DFT results

- LiAgIn2Se3Te (space group P1): PBEsol (remark: doubtful) direction-averaged optical dielectric constant 8.339, n_avg (long-wavelength limit, mean over directions) 2.888
- TaNi2P2 (space group P-3m1): WC formation enthalpy -0.68 eV/atom
- Ag2CsBr3 (space group Immm, #71), on the lattice of CsAg2Cl3: HSE06 (remark: without LO-TO splitting) highest-frequency Γ mode without LO–TO splitting 178 cm⁻¹
- Zn4NiSc (space group P-6m2, #187): PBEsol bulk resistivity at room temperature 35.7 micro-ohm cm